Simulation summary

BaCu2Sb2 (space group I4/mmm, #139) by r²SCAN => density of states at the Fermi energy 0.23 per eV per atom